{"compound": "TaNbC", "space_group": "No. 156", "system": "(11-20) slab, 7.8 Å film", "method": "DFT-PBE", "work function Φ [eV]": 3.6}
{"compound": "Au3In2Sb", "space_group": "C2/m", "system": "(010) surface, 5.2 Å film", "method": "DFT-PBEsol", "work function Φ [eV]": 4.5}